DFT results

Within HSE, Al_{Hf}-Nb_{Hf} in monoclinic HfO2 (P2_1/c) (charge +1, spin 1/2, about C1 symmetry, nucleus: O with 3 Hf at 2.03 to 2.16 Å, 2.94 Å from the atom with the most spin) (remark: a lower, rearranged state exists) is found to have a PAW-sphere p spin population of the atom of 0.019 electrons. Al_{Zr}-W_{Hf} in ordered Hf0.5Zr0.5O2 (Pc) (polar orthorhombic phase, Hf and Zr in alternate (001) planes, charge -2, spin 3/2, about C1 symmetry, nucleus: O with 1 Al at 1.87 Å, 1 W at 2.09 Å and 1 Zr at 2.15 Å, 2.09 Å from the atom with the most spin) was studied in HSE, where its PAW-sphere p spin population of the atom equals 0.039 electrons. Within HSE, Si_{Al}-V_{O} in θ-Al2O3 (charge 0, spin 1/2, on the Al site with 4 O at a mean 1.77 Å and the O site with 3 Al at a mean 1.79 Å, about C1 symmetry, nucleus: O with 3 Al at 1.75 to 1.88 Å, 1.87 Å from the atom with the most spin) is found to have a PAW-sphere p spin population of the atom of 0.030 electrons. Within HSE, C_{O}-Ti_{Zr} in monoclinic ZrO2 (P2_1/c) (charge -1, spin 1/2, on the O site with 4 Zr at a mean 2.21 Å, about C1 symmetry, nucleus: O with 3 Zr at 2.05 to 2.17 Å, 2.98 Å from the atom with the most spin) (remark: this charge is never the stable one) is found to have a PAW-sphere p spin population of the atom of 0.016 electrons. Re on Si's site in alpha-quartz SiO2 (P3221) (charge +1, spin 1, about C2 symmetry, nucleus: O with 1 Si at 1.66 Å and 1 Re at 1.83 Å, 1.83 Å from the atom with the most spin, mean of 2 alike) was studied in HSE, where its PAW-sphere p spin population of the atom equals 0.107 electrons.